{"compound": "ordered In0.25Al0.75P0.5Sb0.5", "space_group": "Cmm2, orthorhombic", "system": "point defect Si_Sb, 1 in 8", "method": "r²SCAN+SOC", "remark": "doubtful: it includes the strain energy of another functional's geometry", "energy of substitution [eV]": 1.14}
{"compound": "lanthanum iridium telluride (La6IrTe2)", "space_group": "P31m, trigonal", "system": "point defect Se_Te, 1 in 6", "method": "optB88-vdW", "remark": "doubtful: it includes the strain energy of another functional's geometry", "energy of substitution [eV]": -0.40}
{"compound": "K2Sn2S5", "space_group": "C2/c", "system": "Cl substituting for S (site 1 of 3), 1 in 20", "method": "r2SCAN", "energy of substitution [eV]": 0.04}
{"compound": "L21 Co2FeAl", "system": "point defect Sn_Al, 1 in 8", "method": "PBEsol", "energy of substitution [eV]": 1.39}
{"compound": "Mg-La-Pd compound Mg2LaPd2", "space_group": "I4/mmm, tetragonal", "system": "point defect Ce_La, 1 in 5", "method": "r2SCAN", "energy of substitution [eV]": 0.69}
{"compound": "LaCu2BiO2Te2", "space_group": "P4mm", "system": "Sn substituting for Bi, 1 in 4", "method": "PET-OMAD-S (machine-learned potential)", "energy of substitution [eV]": -0.36}
{"compound": "Ti4GaC2As", "space_group": "P-6m2, hexagonal", "system": "point defect Ta_Ti (site 2 of 2), 1 in 16", "method": "HSE06", "energy of substitution [eV]": 0.16}
{"compound": "thallium tantalum sulfide (Tl3TaS4)", "space_group": "I-43m, cubic", "system": "point defect Ti_Ta, 1 in 4", "method": "HSE06", "remark": "doubtful: it includes the strain energy of another functional's geometry", "energy of substitution [eV]": 1.41}
{"compound": "Na2HgSnSe4", "space_group": "I-4", "system": "In substituting for Hg, 1 in 4", "method": "LDA", "remark": "doubtful: it includes the strain energy of another functional's geometry", "energy of substitution [eV]": -0.17}
{"compound": "Ba-Mg-Ga compound BaMg2Ga6", "space_group": "Immm, orthorhombic", "system": "point defect Sr_Ba, 1 in 4", "method": "WC", "remark": "doubtful: it includes the strain energy of another functional's geometry", "energy of substitution [eV]": 0.13}
{"compound": "A15 Ta3Au", "space_group": "Pm-3n", "system": "Fe substituting for Au, 1 in 8", "method": "r²SCAN+rVV10", "remark": "doubtful: it includes the strain energy of another functional's geometry", "energy of substitution [eV]": 0.23}
{"compound": "ordered Ga0.25Al0.75Sb", "space_group": "Cc, monoclinic", "system": "point defect Zn_Al (site 1 of 3), 1 in 12", "method": "PBEsol", "energy of substitution [eV]": 0.54}
{"compound": "Pd-Ni-Ag-Sn compound Pd2NiAg3Sn2", "space_group": "Pm, monoclinic", "system": "point defect Pt_Pd (site 2 of 2), 1 in 8", "method": "HSE06", "energy of substitution [eV]": 0.20}
{"compound": "Ta2Ni2GeSi", "space_group": "Pmc21", "system": "Al substituting for Si, 1 in 4", "method": "r2SCAN", "energy of substitution [eV]": 1.05}
{"compound": "Cu3AsS4", "space_group": "Pmn21", "system": "Sb substituting for S (site 2 of 3), 1 in 16", "method": "r2SCAN", "energy of substitution [eV]": 1.76}
{"compound": "GaB2P3", "space_group": "P3m1, trigonal", "system": "point defect Mg_Ga (site 1 of 2), 1 in 8", "method": "r2SCAN", "energy of substitution [eV]": 0.17}